[r2SCAN meta-GGA] AlCrO8Ta2 (110) (space group Cmm2): surface energy per unit area = 1.43 J/m^2
[r2SCAN+rVV10] AgNaRbSbSe4 (space group I-4): bulk elastic modulus = 26 GPa
[r2SCAN meta-GGA] TbLu3Fe4Si8 (space group Pmm2) (remark: 4f moments left out): magnetic moment = 0.00 μB per atom
[r2SCAN meta-GGA] F15LiTa2Zn2 (space group P3c1): bulk elastic modulus = 24 GPa